[r²SCAN+rVV10] monoclinic Cl5 Cu1 Rb4 (C2/m): formation energy = -1.90 eV per atom
[HSE] orthorhombic Cs2 O3 Sn1 (Cmcm): calculated band gap = 4.19 eV
[r²SCAN] monoclinic Mg3 Ni3 Tb2 (Cm): volume = 19.1 Å³ per atom
[r²SCAN+rVV10] hexagonal Be3 O4 Sr1 (P-62c): net magnetic moment = 0.00 μB per atom
[the study of doping limits (r²SCAN, against HSE06's band edges)] K4ZnP2 (R-3m): p-type doping limit above the valence-band top = 0.71 eV, n-type doping limit below the conduction-band bottom = -0.83 eV
[learned potential, on a structure that it relaxed and DFT didn't] MnP-type RhGe, (011) surface: adsorption energy of H by a learned potential, which relaxed the structure = -0.33 eV, adsorption energy of O by a learned potential, which relaxed the structure = 1.40 eV, adsorption energy of H less that of O by a learned potential, which relaxed the structure = -1.73 eV
[r²SCAN] Sr3Pd2As2 (Imm2): net magnetic moment = 0.00 μB per atom
[r²SCAN] 10^20.27 cm⁻³ Nb-doped WS₂ from growth at 900 °C and anion share 0.4: log10 of the holes per cm³ = 20.27, acceptor level = 0.110 eV, log10 of the solubility per cm³ = 20.47, supersaturation = -0.117 eV
[r²SCAN] cubic Cu1 Ni1 Y2 (Fm-3m): volume = 19.9 Å³ per atom
[HSE06, with the vacuum from r²SCAN+rVV10] orthorhombic Bi1 Li1 Rb2 (Cmcm), (100) surface: ionisation energy by HSE06 = 2.54 eV, electron affinity by HSE06 = 1.67 eV
[PET-MAD] tetragonal Ge1 La1 Sc1 (I4/mmm), (001) surface: transition-state energy for splitting N2 by a learned potential, which relaxed the structures = 1.08 eV, adsorption energy of whole N2 by a learned potential, which relaxed the structures = -0.74 eV, energy of N2's fragments side by side by a learned potential, which relaxed the structures = -0.76 eV
[r²SCAN] monoclinic B2 Ba1 Cu1 O5 (C2), neutral O vacancy (V_{O}), O-rich: formation energy = 4.49 eV